Calculated properties

r2SCAN meta-GGA run on monoclinic HfZrTi₂Ge₂Si₆ (#5) finished: mean nearest-neighbour (NN) distance of hafnium for a coordination number of 10 = 2.772 Å, mean nearest-neighbour (NN) distance of zirconium for a coordination number of 10 = 2.786 Å